DFT results

When a single Pd adatom on Si(100)-(2×1), with one Cl on each dimer atom is calculated with r2SCAN+rVV10 (remark: the adatom is metastable, as it's lower once it enters or rearranges the surface), the nearest-neighbour distance to Si at the preferred adsorption site is 2.36 Å, the had at the global-minimum site (zero at the clean surface's outermost atom) is -2.51 Å, the Bader charge at the lowest-energy site is -0.29 e and the abs(ms) of the adatom from Hirshfeld partitioning, lowest-energy adsorption site is 0.00 μB.